Computed values

With r²SCAN, we obtain for BaCdCu2O4 (Cmmm) a mean density of states in a window of roughly ±0.4 eV centred on E_F of 0.353 states/eV per atom and a largest normal-mode wavenumber at the simulation cell's Brillouin-zone center of 567.4 cm⁻¹. Calculations on intermetallic Li₃Lu₃Zn₂Ag (P-62m) with GGA-PBEsol yield a mean density of states in a window of roughly ±0.4 eV centred on E_F of 0.826 states/eV per atom, a Voigt–Reuss–Hill shear modulus of 17.55 GPa, a Young's modulus E in the Hill approximation of 47.27 GPa, a c11 of 70.73 GPa, a c12 of 40.05 GPa and a c13 of 39.38 GPa. With GGA-PBEsol, we obtain for MoSi₅C₆ (P3m1) a mean density of states in a window of roughly ±0.4 eV centred on E_F of 0.185 states/eV per atom. Calculations on VOBr (Pmmn) with rVV10 yield a mean density of states in a window of roughly ±0.4 eV centred on E_F of 0.717 states/eV per atom, a near-E_F spin polarization of 99.96 % and a largest normal-mode wavenumber at the simulation cell's Brillouin-zone center of 558.2 cm⁻¹. With r2SCAN+rVV10, we obtain for Ta2Ni4Al3Ga3 (I4/mmm) a mean density of states in a window of roughly ±0.4 eV centred on E_F of 0.399 states/eV per atom. Calculations on intermetallic Lu₃Pd₆Ag₂Au (C2/m) with r2SCAN+SOC yield a mean density of states in a window of roughly ±0.4 eV centred on E_F of 0.295 states/eV per atom and a mixing enthalpy with respect to P4/mmm LuPd₂Ag and P4/mmm LuPd₂Au of -1.009 meV per atom. Calculations on intermetallic CdPbBi₂ (I-42d) with MS-B86bl yield a mean density of states in a window of roughly ±0.4 eV centred on E_F of 0.279 states/eV per atom. With v2-sregTM, we obtain for FeB-type TiB a mean density of states in a window of roughly ±0.4 eV centred on E_F of 0.522 states/eV per atom.